First-principles data

| compound | system | method | remark | result |
|---|---|---|---|---|
| amorphous InGaZnO4 of low density (5.53 g/cm³) | In atom (bonded to 5 O; to 6 O without the defect; 2.50 Å from the defect) at an O vacancy (charge +2; the missing O was bonded to 2 In and 1 Ga; nearest metals In at 2.4 Å, In at 2.5 Å, Ga at 2.9 Å, Ga at 3.0 Å and Zn at 3.1 Å) | LAK on r2SCAN geometries | such values missed their lab check, which had only other elements; a learned potential made the glass | ¹¹⁵In quadrupolar coupling constant C_Q 360 MHz |
| indium gallium oxide (amorphous, 1 In per 2 Ga) | In atom (bonded to 6 O at 2.05 to 2.24 Å), non-defective cell, melt-quench realization 2 | r2SCAN | such values missed their lab check, which had only other elements; a learned potential made the glass; the sign means little, as η is near 1 | ¹¹⁵In quadrupolar coupling constant C_Q -181 MHz; EFG tensor asymmetry 0.95 |
| amorphous In-Ga-Zn oxide (In:Ga:Zn = 4:1:1) | In atom (bonded to 6 O; 3.92 Å from the defect) at an O vacancy (charge 0; the missing O was bonded to 4 In; nearest metals In at 1.6 Å, In at 2.0 Å, In at 2.2 Å, In at 2.6 Å and Ga at 3.7 Å) | r2SCAN | such values missed their lab check, which had only other elements; a learned potential made the glass; it may ionize in a larger cell | ¹¹⁵In quadrupolar coupling constant C_Q 262 MHz; EFG tensor asymmetry 0.50 |
| In-Ga-Zn oxide (amorphous, 4:2:3 metal atomic ratio) | In atom (bonded to 5 O; 3.96 Å from the defect) at an O vacancy (charge 0; the missing O was bonded to 1 In, 1 Ga and 1 Zn; nearest metals Ga at 1.6 Å, Zn at 1.7 Å, In at 2.3 Å, In at 3.0 Å and Zn at 3.1 Å) | HSE06 on r2SCAN geometries | such values missed their lab check, which had only other elements; a learned potential made the glass | ¹¹⁵In quadrupolar coupling constant C_Q -243 MHz |
| amorphous In-Ga-Zn oxide (In:Ga:Zn = 5:1:3) | In atom (bonded to 5 O at 2.09 to 2.21 Å), defect-free, quenched sample 1 | r2SCAN with semicore states | such values missed their lab check, which had only other elements; a learned potential made the glass | ¹¹⁵In quadrupolar coupling constant C_Q 288 MHz |
| In-Ga-Zn oxide (amorphous, 2:2:1 metal atomic ratio) | In atom (bonded to 4 O at 2.01 to 2.10 Å), non-defective cell, melt-quench realization 2 | r2SCAN with semicore states | such values missed their lab check, which had only other elements; a learned potential made the glass | ¹¹⁵In quadrupolar coupling constant C_Q 262 MHz |
| In-Ga-Zn oxide (amorphous, 10:1:1 metal atomic ratio) | In atom (bonded to 6 O at 2.10 to 2.36 Å), non-defective cell, melt-quench realization 4 | r2SCAN | such values missed their lab check, which had only other elements; a learned potential made the glass | ¹¹⁵In quadrupolar coupling constant C_Q -237 MHz; EFG tensor asymmetry 0.37 |
| amorphous In-Ga-Zn oxide (In:Ga:Zn = 2:1:2) | In atom (with a share of the trapped electrons; neighbours O at 2.10, 2.14 and 2.14 Å; nearest metal Zn at 2.54 Å; 4.03 Å from the defect) at interstitial H (charge -1; as a hydroxyl; nearest metals Zn at 2.4 Å, In at 2.5 Å, Zn at 2.7 Å, Zn at 2.7 Å and In at 2.9 Å) | r2SCAN | such values missed their lab check, which had only other elements; a learned potential made the glass; metals trap two of the electrons, and in HSE06 such forms are almost never as stable as charge +1; includes a lasting rearrangement of the glass | ¹¹⁵In quadrupolar coupling constant C_Q -280 MHz; EFG tensor asymmetry 0.50 |
| In-Ga-Zn oxide (amorphous, 3:1:2 metal atomic ratio) | In atom (bonded to 6 O; 3.72 Å from the defect) at an O vacancy holding one H (charge +1; as H on metal; the missing O was bonded to 3 In; nearest metals In at 2.0 Å, In at 2.3 Å, In at 2.5 Å, Zn at 3.6 Å and In at 3.7 Å) | r2SCAN | such values missed their lab check, which had only other elements; a learned potential made the glass | ¹¹⁵In quadrupolar coupling constant C_Q -234 MHz; EFG tensor asymmetry 0.34 |
| In-Ga-Zn oxide (amorphous, 3:2:1 metal atomic ratio) | In atom (bonded to 6 O; 3.74 Å from the defect) at an O vacancy holding two H (charge 0; as two H on metals; the missing O was bonded to 2 In, 1 Ga and 1 Zn; nearest metals Zn at 1.9 Å, Ga at 2.1 Å, In at 2.5 Å, In at 3.1 Å and In at 3.6 Å) | r2SCAN | such values missed their lab check, which had only other elements; a learned potential made the glass | ¹¹⁵In quadrupolar coupling constant C_Q 131 MHz; EFG tensor asymmetry 0.78 |
| amorphous In-Ga-Zn oxide (In:Ga:Zn = 3:1:1) | In atom (bonded to 5 O; 2.74 Å from the defect) at interstitial H (charge -1; as a hydroxyl; nearest metals In at 2.5 Å, Zn at 2.7 Å, In at 2.7 Å, In at 2.8 Å and Zn at 3.1 Å) | HSE06 on r2SCAN geometries | such values missed their lab check, which had only other elements; a learned potential made the glass; it may ionize in a larger cell; metals trap two of the electrons, and in HSE06 such forms are almost never as stable as charge +1 | ¹¹⁵In quadrupolar coupling constant C_Q 196 MHz |
| indium gallium oxide (amorphous, 1 In per 1 Ga) | In atom (with a share of the trapped electrons; neighbours O at 2.10, 2.17, 2.31 and 2.37 Å; nearest metal In at 2.78 Å; 2.68 Å from the defect) at interstitial H (charge -1; as a hydroxyl; nearest metals Ga at 2.5 Å, In at 2.7 Å, Ga at 2.8 Å, In at 3.1 Å and Ga at 3.3 Å) | r2SCAN | such values missed their lab check, which had only other elements; a learned potential made the glass; it may ionize in a larger cell; metals trap two of the electrons, and in HSE06 such forms are almost never as stable as charge +1; includes a lasting rearrangement of the glass; the sign means little, as η is near 1 | ¹¹⁵In quadrupolar coupling constant C_Q -324 MHz; EFG tensor asymmetry 0.91 |
| indium gallium oxide (amorphous, 3 In per 1 Ga) | In atom (bonded to 6 O; 3.95 Å from the defect) at an O vacancy (charge +2; the missing O was bonded to 2 In and 1 Ga; nearest metals In at 2.1 Å, Ga at 2.4 Å, In at 2.8 Å, In at 3.1 Å and In at 3.5 Å) | HSE06 on r2SCAN geometries | such values missed their lab check, which had only other elements; a learned potential made the glass; includes a lasting rearrangement of the glass; the sign means little, as η is near 1 | ¹¹⁵In quadrupolar coupling constant C_Q -166 MHz |